Calculated properties

When tetrakis(dimethylamido)molybdenum adsorbed on a full inhibitor layer of acetic acid (bound by AcOH + NH2* → C2H3O2* + NH3; 4.3 per nm²) on amorphous Si₃N₄, surface groups: 4.3 NH₂/nm² + 4.3 NH/nm² (1.16 nm² cell) is calculated with rev-vdW-DF2//r2SCAN+rVV10 (remark: not checked against measurements; one patch of a glass that a learned potential made; the slab has a lower form), the molecular adsorption energy (negative if bound) is -0.60 eV. When (cyclopentadienyl)tris(dimethylamido)hafnium adsorbed on a full inhibitor layer of 2,2,6,6-tetramethyl-3,5-heptanedione (enol) (bound by Hthd + OH* → C11H19O2* + H2O; 1.4 per nm²) on amorphous SiO₂ with 4.1 OH/nm² (1.45 nm² cell) is calculated with optB88-vdW//r2SCAN+rVV10 (remark: not checked against measurements; one patch of a glass that a learned potential made; the reference layer relaxed to a lower form; the slab has a lower form), the molecular adsorption energy (negative if bound) is -1.21 eV. We ran rev-vdW-DF2//r2SCAN+rVV10 on (ethylcyclopentadienyl)(pyrrolyl)ruthenium adsorbed on a full inhibitor layer of bis(dimethylamino)dimethylsilane (bound by SiMe2(NMe2)2 → SiC6H17N2* + ½ H2; 1.9 per nm²) on clean Ru(0001) (1.57 nm² cell) (remark: not checked against measurements; it binds more strongly between the inhibitors) and found that its molecular adsorption energy (negative if bound) is -0.64 eV. When Mo(CO)6 adsorbed on a full inhibitor layer of 1,2,4-triazole (bound by triazole → C2H3N3*; 2.7 per nm²) on clean W(110) (1.48 nm² cell) is calculated with r2SCAN+rVV10 (remark: not checked against measurements), the molecular adsorption energy (negative if bound) is -0.79 eV.